CuAl₂ [I4/mcm], randomly distributed Ti_Al substitutional defects, Al-site fraction 9%, overall site fraction 6.2/100 by DFT (PBEsol) -> typical distance from Ti to the nearest Ti 3.93 Å, typical distance from Ti to the nearest Cu 2.63 Å, typical distance from Ti to the nearest Al 2.69 Å, typical distance from Cu to the nearest Cu 2.39 Å, typical distance from Cu to the nearest Al 2.50 Å, typical distance from Al to the nearest Al 2.70 Å